Computed values

formula & case & functional & remark & quadrupole coupling eQVzz/h of ⁹¹Zr [MHz] \\
\hline
m-ZrO₂ & vacancy–Ga defect pair (V_O–Ga_Zr), charge 0, spin 1/2, on the O site with 3 Zr at a mean 2.09 Å, about C1 symmetry, nucleus: Zr with 6 O at 2.04 to 2.26 Å, with the most spin & DD-PBE0 on HSE06 geometries & not checked against measurements; this charge is never the stable one & -54.9 \\